First-principles data

At the r²SCAN+rVV10 level, Sc7BBr12 (R-3) shows a net magnetic moment of 0.00 μB per atom. According to r²SCAN, Mg7Mn (P-6m2) has a net magnetic moment of 0.51 μB per atom. According to r²SCAN, CaCoGe3 (Cmmm) has a net magnetic moment of 0.00 μB per atom. According to r²SCAN+U, SrCaMn2O6 (I-42m) has a net magnetic moment of 0.00 μB per atom. At the r²SCAN level, Sr6Rh2Sn (Immm) shows a net magnetic moment of 0.13 μB per atom. At the r²SCAN+rVV10 level, Cs2Bi2US6 (C2/m) shows a net magnetic moment of 0.00 μB per atom. At the r²SCAN level, CeIr5 (P6/mmm) shows a net magnetic moment of 0.04 μB per atom. At the r²SCAN level, ScNiAs2 (I4/mmm) shows a net magnetic moment of 0.00 μB per atom. According to r²SCAN+U, Sr3CrV2O9 (P-3m1) has a net magnetic moment of 0.13 μB per atom. At the r²SCAN+U+rVV10 level, Cs2PbCrBr6 (I4/mmm) shows a net magnetic moment of 0.00 μB per atom. According to r²SCAN+U, CuNi3O6 (Cmmm) has a net magnetic moment of 0.10 μB per atom. According to r²SCAN, Mn2Co2Pd2GaAl (P-4m2) has a net magnetic moment of 1.28 μB per atom. At the r²SCAN+U level, CsCoInF6 (Imma) shows a net magnetic moment of 0.00 μB per atom. According to r²SCAN, lindgrenite (Cu3Mo2O8(OH)2) has a net magnetic moment of 0.06 μB per atom. At the r²SCAN level, YbRuGe (P4/nmm) shows a net magnetic moment of 0.07 μB per atom. According to r²SCAN, Sc2Tl (P63/mmc) has a net magnetic moment of 0.00 μB per atom.